Computed values

With LAK, we obtain for sulvanite Cu3NbS4 [P-43m] an E$_{f}$ of -0.78 eV per atom.
With revPBE+D3, we obtain for PrB$_{6}$ [Pm$\bar{3}$m] an E$_{f}$ of -0.50 eV per atom.